Simulation summary

Cs2Hg3I8 in Cm (gap: HSE06, wavelength: 589, thickness: 500) was studied in r2SCAN with independent particles and HSE06's gap, where its variation of the optical absorption onset with polarisation equals 0.19 eV, its α at λ = 589 nm equals 0.00 per μm, its theoretical maximum solar cell efficiency for a film 500 nm thick equals 7.9 % and its electronic contribution to the relative permittivity at the independent-particle level equals 4.08.